formula & space group & method & result \\
\hline
Sr$_2$BiSbO$_6$ & C2/m & r2SCAN shifted to the HSE06 gap with spin–orbit coupling & refractive index at 589 nm (along b) 2.20; refractive index at 589 nm (at 8° from a) 2.22; refractive index at 589 nm (nearly perpendicular to the ab plane) 2.26 \\
Sr$_2$PbCl$_6$ & P4$_2$/mnm & r2SCAN+rVV10 shifted to the HSE06 gap & refractive index at 589 nm (across c) 1.75; refractive index at 589 nm (along c) 1.80 \\
YAlWO$_6$ & P$\bar{3}$1c & r2SCAN shifted to the HSE06 gap & refractive index at 589 nm (across c) 2.12; refractive index at 589 nm (along c) 2.07 \\
CsAg2BrCl2 & P21/m & r2SCAN+rVV10 shifted to the HSE06 gap & refractive index at 589 nm (along b) 1.91; refractive index at 589 nm (at 32° from c) 1.91; refractive index at 589 nm (at 15° from a) 1.94 \\